Calculated properties

According to HSE06 (relaxed in HSE06), O-site vacancy in amorphous quaternary In–Al–Zn–O, In:Al:Zn = 3:1:2 (21 sampled electron trap sites, EF at the CBM) (remark: a learned potential made the glass; not checked against measurements) has a proportion of sites with a stable charge of +2 of 67 % and a proportion of sites with a stable charge of 0 of 33 %.
At the DD-PBE0 level, V_O in amorphous Sn-Zn-O (Sn:Zn = 2:1 at. ratio) (12 sampled electron trap sites, EF at the CBM) (remark: a learned potential made the glass; not checked against measurements) shows a proportion of sites with a stable charge of +2 of 50 % and a proportion of sites with a stable charge of 0 of 50 %.
At the DFT-HSE06 level, V_O in amorphous In-Hf-O (In:Hf = 5:1 at. ratio) (20 sampled electron trap sites, EF at the CBM) (remark: a learned potential made the glass; not checked against measurements) shows a proportion of sites with a stable charge of +2 of 85 % and a proportion of sites with a stable charge of 0 of 15 %.